{"compound": "a-InGaZnO₄", "system": "O atom (bonded to 3 In and 1 Ga; 2.65 Å from the defect) at an O vacancy holding two H (charge +2; as one H on metal and a hydroxyl; the missing O was bonded to 2 In and 1 Zn; nearest metals In at 2.0 Å, In at 2.3 Å, Zn at 2.7 Å, Ga at 3.4 Å and Ga at 3.6 Å)", "method": "LAK on r2SCAN geometries", "remark": "such values missed their lab check; a learned potential made the glass; the structure isn't a minimum in HSE06", "quadrupole coupling C_Q of ¹⁷O [MHz]": 1.88}
{"compound": "amorphous In-Ga-Zn-O (In:Ga:Zn = 2:1:1)", "system": "O atom (bonded to 1 In, 1 Ga and 1 Zn; to 2 In, 1 Ga and 1 Zn without the defect; 3.09 Å from the defect) at interstitial H (charge -1; as H on metal; nearest metals Zn at 1.7 Å, In at 1.9 Å, In at 2.6 Å, Zn at 2.7 Å and In at 3.0 Å)", "method": "HSE06 on r2SCAN geometries", "remark": "such values missed their lab check; a learned potential made the glass; usually not the lowest form at this charge", "quadrupole coupling C_Q of ¹⁷O [MHz]": 3.95}
{"compound": "amorphous In-Ga-Zn oxide (In:Ga:Zn = 1:3:2)", "system": "O atom (bonded to 1 Ga and 3 Zn at 1.87 to 1.98 Å), defect-free, quenched sample 1", "method": "HSE06 on r2SCAN geometries", "remark": "such values missed their lab check; a learned potential made the glass", "quadrupole coupling C_Q of ¹⁷O [MHz]": 2.17}